Simulation summary

We ran r2SCAN on Cr diffusing by the vacancy mechanism in RhAl [Pm-3m] (on Al's site, paired with a vacancy of Al) and found that its Bader charge of Cr (in the lowest state) is 0.91 e, its magnetic moment of Cr (in the lowest state) is 3.12 μB, its relaxation volume (in the lowest state) is -4.6 Å³, its shortest Cr-Rh distance (in the lowest state) is 2.59 Å and its shortest Cr-Al distance (in the lowest state) is 2.94 Å.
We ran r2SCAN on migration of the Cr interstitial in ZrB₂ [P6/mmm] and found that its Bader charge of Cr (at the transition state) is 0.12 e, its magnetic moment of Cr (at the transition state) is 0.59 μB, its relaxation volume (at the transition state) is 18.7 Å³, its shortest Cr-B distance (at the transition state) is 1.90 Å and its shortest Cr-Zr distance (at the transition state) is 1.96 Å.